Calculated properties

Crystal & Space group & Case & Functional & Result \\
\hline
KLaSi(CN$_2$)$_4$ & P2$_1$2$_1$2, orthorhombic & p-type carriers & HSE06 with spin–orbit coupling & Seebeck coefficient (1e+18 cm⁻³ doping, 600 K) 742 uV/K; Seebeck coefficient (1e+19 cm⁻³ doping, 600 K) 544 uV/K; Seebeck coefficient (1e+20 cm⁻³ doping, 600 K) 346 uV/K; Seebeck coefficient (1e+21 cm⁻³ doping, 600 K) 149 uV/K \\
Sr2Ga2O5 & Pbca & at 600 K & DFT-r2SCAN & cubic force at classical thermal amplitudes (% of harmonic) 25; percentage share of four-phonon interactions in the scattering of heat-conducting phonons 20; coherence contribution to lattice thermal conductivity in percent 45 \\
MnSc$_2$HfS$_6$ & R3, rhombohedral & at 300 K & DFT-r2SCAN & lattice thermal conductivity along the a axis within a single 100 nm grain 1.7 W/(m K); intragrain lattice thermal conductivity along b for a grain size of 100 nm 1.7 W/(m K); phonon thermal conductivity in the c direction inside one 100 nm grain 2.0 W/(m K) \\
TaZn$_2$ & P6$_3$/mmc, hexagonal & - & DFT-r2SCAN & zero-point volume expansion 0.38 % of volume; 300 K volume 14.70 A^3/atom; crystal density (300 K) 11.74 g/cm^3; static-lattice bulk modulus 167 GPa; inverse compressibility at 0 K 165 GPa; inverse compressibility at 300 K 161 GPa \\